DFT results

Within r2SCAN+rVV10, the monoclinic Ag<sub>2</sub>CdSnSe<sub>2</sub>S<sub>2</sub>(11-1) surface (Pm) is found to have a surface energy σ of 0.4 J/m².

W24AsN47 (P1) was studied in r2SCANh, where its net magnetization equals 0.0 μ_B/atom.

rhombohedral SrLaAsS (R3m) was studied in r2SCAN+rVV10, where its K<sub>0</sub> equals 59 GPa.

Within r2SCAN+rVV10, tetragonal Sc<sub>15</sub>N<sub>17</sub> (I4mm) is found to have a K<sub>0</sub> of 186 GPa.